Q: What does HSE give for P_Si-O_N in beta-Si3N4 (charge -1, spin 1/2, on the N site with 3 Si at a mean 1.73 Å, about C1 symmetry, nucleus: Si with 4 N at 1.73 to 1.75 Å, 2.88 Å from the atom with the most spin) (remark: this charge is never the stable one)?
A: The local spin population from Voronoi analysis is 0.016 electrons, the atomic s spin population ρ_s (PAW sphere) is 0.003 electrons, the integrated p spin density inside the atomic PAW sphere is 0.005 electrons and the d-orbital spin population in the atom's PAW sphere is 0.003 electrons.

Q: What does LDA give for an antiparallel HfS2 homobilayer with the stacking sequence AbC AcB (under -2% biaxial strain, stacking listed bottom to top, anions in uppercase) (remark: not checked against measurements)?
A: The d_int (distance between the layers' facing atomic planes) is 2.876 Å, the electrostatic potential jump from the vacuum below to the vacuum above is 97.1 mV, the rigid-layer shear (C) mode frequency is 13.2 cm^-1, the rigid-layer compressional mode frequency is 33.4 cm^-1 and the electrostatic potential offset Δφ of the upper layer relative to the lower (averaged over atomic positions) is 80.3 mV.